Within r2SCAN+rVV10, NaICl4 in C2/c, monoclinic is found to have a conduction-band effective mass at 7° from the a axis of 1.1 m_0, a m_e*[010] of 5.9 m_0 and an electron effective mass along a direction 7° from the reciprocal axis c* of 20 m_0.
Within r2SCAN+rVV10, MgHgTe2 in R3m is found to have a m_e* (∥ ab) of 0.063 m_0 and a m_e* along c of 0.12 m_0.
FrAgAu2S2 in C2/m, monoclinic was studied in r2SCAN+rVV10, where its m_e*[010] equals 0.25 m_0, its electron effective mass m_e* at 27° to [101] equals 0.28 m_0 and its electron effective mass m_e* at 9° to [10−1] equals 1.1 m_0.
AuPSe4 in P-1, triclinic was studied in r2SCAN+rVV10, where its electron effective mass m_e* at 13° to [1−1−1] equals 0.61 m_0, its electron effective mass m_e* at 18° to [1−11] equals 1.0 m_0 and its electron effective mass m_e* at 6° to [110] equals 1.5 m_0.